Computed values

rhombohedral BaPdCuGa (R3m, no. 160); r²SCAN; compression modulus 57 GPa